First-principles data

r²SCAN with HSE06 band edges predicts that Ni at the In position (Ni_In) in InAlP2 (P-4m2, #115) (under the most favourable growth conditions for the dopant, Δμ_Ni = -0.66 eV and Δμ_In = -0.45 eV relative to the elemental phases) (remark: not checked against measurements) has a charge-state 0 formation energy (EF at the VB maximum) of 1.94 eV, a charge-state -1 formation energy (EF at the VB maximum) of 2.71 eV, a charge-state -2 formation energy (EF at the VB maximum) of 4.57 eV and a formation energy with the Fermi level at midgap of 1.57 eV.
rev-vdW-DF2 on r²SCAN+rVV10 geometries gives the reaction Si-O + H2 → Si-H + H-O of one molecule with one Si-O bond in low-density amorphous SiO2 network (avg. over 3 typical bond sites) (remark: barely checked against measurements; the glass is a bond-switching model; probably about 0.2 eV too low, to judge by coupled cluster on molecules; at some sites the attacked bond doesn't fully break) an E(TS) − E(free molecule) − E(empty glass) of 2.52 eV and an Ea (from the molecule's lowest state next to the bond) of 2.59 eV.
HSE06 on r²SCAN geometries predicts that an O atom (bonded to 1 In and 2 Ga at 1.79 to 2.11 Å) in amorphous indium-gallium oxide (1:2 In:Ga) (undefected host, quenched structure no. 7) (remark: such values missed their lab check; a learned potential made the glass) has a ¹⁷O quadrupole coupling constant (C_Q) of 5.71 MHz.
r²SCAN on HSE06 geometries predicts that Rh at the Hf position (Rh_Hf) in monoclinic HfO2 (charge +2, spin 3/2, about C1 symmetry, nucleus: O with 1 Rh at 1.90 Å and 2 Hf at 2.13 Å, 1.9 Å from the atom with the most spin) (remark: a lower, rearranged state exists; in a test radical the isotropic part was over 25% off the all-electron value) has an isotropic part of the ¹⁷O hyperfine tensor of -6.22 MHz and a uniaxial hyperfine constant b of the oxygen-17 nucleus (A∥ = a + 2b) of -7.46 MHz.